Crystal  Symmetry  Case  Functional  Remark  Result
free pair of neutral calcium and rhenium atoms  -  lowest electronic state found, spin-unrestricted  scalar-relativistic r2SCAN  -  spin-squared expectation value ⟨S²⟩ at 0.3 Å 0.76; spin-squared expectation value ⟨S²⟩ at 0.35 Å 0.76; spin-squared expectation value ⟨S²⟩ at 0.4 Å 0.76; spin-squared expectation value ⟨S²⟩ at 0.45 Å 0.76; spin-squared expectation value ⟨S²⟩ at 0.5 Å 0.76; spin-squared expectation value ⟨S²⟩ at 0.6 Å 0.75
(OH)_S defect in isolated 1L 1T-HfS2  -  -  dielectric-dependent range-separated hybrid r2SCAN  -  q at EF = E_VBM + Eg/2 1 e; maximum stable charge state 1 e; most negative stable charge state -1 e
splitting of chemisorbed WBr4 into adsorbed WBr3 and a bromine adatom on Si-terminated WSi2(112) with the tetragonal structure  -  -  r2SCAN+rVV10//rev-vdW-DF2  the same calculation in rev-vdW-DF2 missed its lab check; the surface itself rearranges; the saddle has no imaginary mode on a rigid slab; the saddle is mainly another motion than the bond's breaking; further bonds break past the saddle; the top lies below the separated reactants or products  activation energy from the adsorbed reactant -0.01 eV
Ti2AlC  P63/mmc  H migration by the interstitial mechanism  r2SCAN+rVV10 on rescaled r2SCAN geometries  not checked against measurements  migration barrier for 3D diffusion without ZPE correction 1.99 eV; migration energy Em for three-dimensional diffusion including r2SCAN ZPE 2.04 eV
amorphous InGaZnO4 quenched at 3 K/ps  -  Zn atom (neighbours O at 1.96, 1.96, 2.00, 2.14 and 2.34 Å; nearest metal Ga at 2.80 Å; 3.02 Å from the defect) at interstitial H (charge +1; as a hydroxyl; nearest metals Zn at 2.4 Å, In at 2.7 Å, Zn at 2.9 Å, Ga at 3.0 Å and Zn at 3.0 Å)  LAK on r2SCAN geometries  such values missed their lab check; a learned potential made the glass; includes a lasting rearrangement of the glass; the sign means little, as η is near 1  C_Q(⁶⁷Zn) -21.0 MHz; EFG tensor asymmetry 0.93
NaSi6  Cmcm, No. 63  r2SCAN structure, axes a < b < c  DFT-r2SCAN  -  G/A (ballistic) across (001) 0.276 ×10¹⁵ S/m²; G/A (ballistic) across (100) 0.453 ×10¹⁵ S/m²; G/A (ballistic) across (010) 0.170 ×10¹⁵ S/m²; G/A (ballistic) across (110) 0.432 ×10¹⁵ S/m²; G/A (ballistic) across (101) 0.444 ×10¹⁵ S/m²; G/A (ballistic) across (011) 0.212 ×10¹⁵ S/m²
bare RuAl(110) surface  -  surface Ru atom (bonded to 6 Al and 4 Ru, and to Cl of the adsorbate; 0.1 Å above the adsorbate-free surface's top heavy atom; one of 2 alike) beside intact adsorbed SOCl2, coverage 1.00 per nm²  r2SCAN ΔSCF on r2SCAN+rVV10 geometries  its lab check passed, but had no case like this; partly dissociated, with a bond stretched by over 18%; at best metastable, as a reacted form is lower  Ru 3d5/2 binding energy shift relative to the substrate peak 0.09 eV; initial-state contribution to the Ru 3d5/2 core-level shift relative to the substrate peak 0.21 eV; Ru 3d5/2 core-level shift from the substrate line (final-state part only) -0.12 eV
amorphous ternary oxide containing gallium and zinc in a mole ratio of 1 to 2  -  O atom (bonded to 2 Ga and 2 Zn at 1.89 to 2.25 Å), defect-free, quenched sample 2  DFT-r2SCAN  such values missed their lab check; a learned potential made the glass; the sign means little, as η is near 1  ¹⁷O QCC (C_Q) -3.34 MHz; EFG tensor asymmetry 0.95
pristine (111) facet of Ag  -  ordered monolayer of the carboxylic acid C9H18O2 (R-COOH → RCOO* + ½ H2, R = octyl)  BEEF-vdW on rev-vdW-DF2 geometries  this kind of calculation missed its lab check  surface coverage that minimizes the energy per molecule (out of 3.97, 4.63 and 5.56) 3.97 molecules/nm²
monolayer of GeS isostructural with SnS  -  at +2% strain along the armchair axis with the other axis held, in a form with the polar displacement turned along the zigzag axis, on the polar form's lattice  DFT-PBEsol  not checked against measurements  relative energy (polar phase set to zero) 140.67 meV per 4-atom cell
amorphous indium gallium zinc oxide with an atomic ratio of In:Ga:Zn = 10:1:1  -  Ga atom (with a share of the trapped electrons; neighbours O at 1.84, 1.85 and 1.94 Å; nearest metal In at 2.81 Å; 2.66 Å from the defect) at interstitial H (charge -1; as a hydroxyl; nearest metals In at 2.6 Å, Ga at 2.7 Å, In at 2.7 Å, In at 2.7 Å and In at 2.8 Å)  DFT-r2SCAN  a learned potential made the glass; it may ionize in a larger cell; metals trap two of the electrons, and in HSE06 such forms are almost never as stable as charge +1  change in s-orbital occupation in the atomic sphere relative to the same atom in the defect-free structure 0.13
bare α-Al2O3(0001)  -  ordered monolayer of the carboxylic acid C5H10O2 (R-COOH → RCOO* + H*, R = butyl, H* on a surface anion)  optB88-vdW on rev-vdW-DF2 geometries  not checked against measurements; a small difference, which magnifies errors; at one density or more, a surface atom has sunk, which raises the work function, and another form may be as low  reaction energy ΔEr per molecule inserted into the monolayer (from 2.56 to 3.41 molecules/nm², negative if downhill) -2.2 eV; reaction energy ΔEr per molecule inserted into the monolayer (from 3.41 to 5.11 molecules/nm², negative if downhill) -2.7 eV
α-cristobalite SiO2(101) surface with 4.9 single silanol groups per nm²  -  Hf atom (in C6H20HfLaN3O2; bonded to O and 3 N) of the adsorbed product of the step La-O-H* + Hf(NMe2)4 → La-O-Hf(NMe2)3* + HNMe2 (earlier: LaCp3 binds at O-H and loses Cp as CpH, then H2O replaces the grafted group's Cp with OH, releasing CpH (twice)), coverage 0.61 per nm²  r2SCAN ΔSCF on r2SCAN+rVV10 geometries  not checked against measurements; the product may have lower forms; less sure for a transition metal in a compound  initial-state part of the Hf 4f7/2 shift (relative to Hf bonded to 4 N in gaseous Hf(NMe2)4) 0.81 eV
monoclinic HfO2  P21/c  N on O's site next to N on O's site, charge +3, at a 3-fold site of O, C1 symmetry, atom: the other of the defect's two N, with 1 N and 3 Hf as neighbours  DFT-r2SCAN  -  Einstein frequency along the stiffest axis (all other atoms fixed) 1337 cm-1; Einstein wavenumber along the intermediate principal axis (all other atoms fixed) 378 cm-1; Einstein wavenumber along the softest principal axis (all other atoms fixed) 343 cm-1
amorphous In-Ga-Zn oxide (In:Ga:Zn = 2:2:1)  -  O atom (bonded to 2 In, 1 Ga and 1 Zn at 1.86 to 2.33 Å), defect-free, quenched sample 2  r2SCAN with semicore states  such values missed their lab check; a learned potential made the glass  ¹⁷O QCC (C_Q) -2.72 MHz
reaction H2* → 2 H* on Ru(0001) precovered with 2.0 tmm per nm²  -  1.02 nm² cell, tmm: trimethylenemethane  optB88-vdW//rev-vdW-DF2  the same calculation in rev-vdW-DF2 missed its lab check on clean surfaces' barriers  activation energy from the adsorbed reactant 0.01 eV; reverse barrier referenced to the products adsorbed separately 0.78 eV; ETS − E(gas-phase reactant) -0.34 eV; change in apparent activation energy relative to the clean surface, both measured from the gas phase 0.05 eV
the second transition state in the aqueous cleavage of the Sn-O bond of Sn(OH)3-OGa(OH)2(H2O) (a cluster model of an oxide of In, Ga, Zn or Sn, such as IGZO or ITO) by H2O2 (keeping its O-O bond)  -  3 further explicit waters, etchant at 1 mol/L, a path on which the metal first binds the new group; at this point: 2 H transfers  B3LYP-D4/C-PCM  -  interatomic distance r(Sn-O) for the bond to the departing group 2.003 Å; abs(ν_imag) 620 cm-1
tetragonal (P42/nmc) ZrO2 with Dy on 18.8% of the cation sites and compensating vacancies on 4.69% of the O sites  -  stress-free, one quasi-random Zr26Dy6O61 cell  r2SCAN+rVV10  not checked against measurements; nearer to cubic than to tetragonal  shortest cell edge in the pseudocubic setting 5.144 Å; bpc (apc ≤ bpc ≤ cpc) 5.149 Å; longest pseudocubic lattice parameter 5.151 Å
ZrO2  P42/nmc  Si on O's site, in the growth that favours it most, with chemical potentials relative to the elements of -0.1 eV for Si and -4.64 eV for O  r2SCAN with HSE06 band edges  an unsure finite-size correction; not checked against measurements  ΔEf(q = +6) with the Fermi energy at the VBM -20.85 eV; formation energy (EF = Eg/2) -3.72 eV
amorphous Si3N4 with surface densities of 4.3 NH2 and 4.3 NH per nm²  -  reaction [C5H7O2]* + MoO2Br2 → Br* + [C5H7O2]MoO2Br at a full inhibitor layer of acetylacetone (enol) (bound by Hacac + NH2* → C5H7O2* + NH3; 3.4 per nm²), less one molecule per cell,, 1.16 nm² cell, gas at 10 Pa  transition-state theory on r2SCAN+rVV10  not checked against measurements; its edge-sharing tetrahedra may be unusually reactive; one patch of a glass that a learned potential made; the slab has a lower form; with estimated vibrations  log10(A / s⁻¹) for the reaction from the adsorbed state at 400 °C 13.2; log10 of the forward rate constant from the adsorbed state (s⁻¹) at 400 °C -7.9
polar orthorhombic (Pca21) HfO2 with La on 6.25% of the cation sites, Gd on 6.25% of the cation sites and compensating vacancies on 3.12% of the O sites  -  stress-free, one quasi-random Hf28La2Gd2O62 cell, uniform polarization reversal with the polar and spacer layers swapping roles  HSE06 on r2SCAN+rVV10 geometries  not checked against measurements; includes an atom's hop to another site  activation barrier for ferroelectric switching 59.8 meV per formula unit
pristine (110) facet of Ta  -  ordered monolayer of the phosphonic acid C18H39O3P (R-PO(OH)2 → RPO3H* + ½ H2, R = octadecyl), 4.35 molecules per nm², 1 per cell  BEEF-vdW on rev-vdW-DF2 geometries  this kind of calculation missed its lab check; such changes were mostly too negative  coating-induced work function change -2.39 eV
solid Mo(C5H4tBu)2Br2  -  molecular crystal, space group P21212, 2 formula units per primitive cell  rev-vdW-DF2  -  average Mo–Br bond length 2.674 Å; average Mo–C bond length 2.328 Å; closest approach of bromine and hydrogen atoms in different molecules 2.61 Å; closest approach of carbon and hydrogen atoms in different molecules 2.76 Å; closest intermolecular H···H contact 2.24 Å
free pair of neutral argon and vanadium atoms  -  lowest electronic state found, spin-unrestricted  scalar-relativistic ωB97M-V  unlike r2SCAN's  2M_S at R = 1.8 Å 3; 2M_S at R = 2 Å 3; 2M_S at R = 2.2 Å 3; 2M_S at R = 2.4 Å 3; 2M_S at R = 2.6 Å 3; 2M_S at R = 2.8 Å 3
amorphous In-Ga-Zn oxide (In:Ga:Zn = 2:1:1)  -  O atom (bonded to 2 In and 2 Ga; 3.39 Å from the defect) at an O vacancy holding one H (charge +1; as H on metal; the missing O was bonded to 1 In, 1 Ga and 1 Zn; nearest metals Zn at 1.7 Å, In at 2.1 Å, Ga at 2.5 Å, Ga at 3.0 Å and Zn at 3.6 Å)  LAK on r2SCAN geometries  such values missed their lab check; a learned potential made the glass; includes a lasting rearrangement of the glass  ¹⁷O QCC (C_Q) -2.79 MHz
polar orthorhombic (Pca21) Hf0.5Zr0.5O2  -  (111) film at +2% biaxial strain, one quasi-random Hf16Zr16O64 cell, single domain, axis 1 the long one and 3 along the polarization as counted from fluorite  DFT-PBEsol  not checked against measurements  stiffness coefficient C44 80 GPa; stiffness coefficient C55 70 GPa; stiffness coefficient C66 110 GPa
InAl7N8  Cm  Ge on In's site, an ordered alloy  DFT-HSE06  -  closest germanium–nitrogen distance, charge state +1 1.86 Å; off-center displacement of Ge (charge state +1) 0.02 Å
ZnSe  -  substitutional tungsten impurity at the zinc site (W_Zn)  DD-RSH-CAM  -  emission bandwidth at 300 K for electron capture by a center of charge +2 0.35 eV
dissociative electron ionisation of an isolated SiFBr2 molecule giving neutral SiFBr, Br⁺ and 2 outgoing electrons  -  -  PBE0-D3(BJ)//ωB97X-D3(BJ)  not checked against measurements  0 K thermochemical threshold energy 14.02 eV
Cu  Fm-3m, No. 225  free-standing 0.92 nm diameter [100] nanowire, 21 atoms per repeat  RPBE on rescaled r2SCAN geometries  this method missed its lab check on elements' work functions  work function 4.08 eV
HfZrO4  Cmmm, No. 65  substitutional phosphorus impurity at the zirconium site (P_Zr), with the pure elements as reservoirs  rev-vdW-DF2 with HSE06 band edges  not checked against measurements  formation energy (EF = Eg/2) 6.53 eV; lowest-formation-energy charge state at midgap 1 e
EI fragmentation Ir(CO)2(NO) + e⁻ → [CO]⁺ + Ir(CO)(NO) + 2e⁻ (gas phase)  -  -  PBE0-D3(BJ)//ωB97X-D3(BJ)  not checked against measurements  0 K thermochemical threshold energy 15.75 eV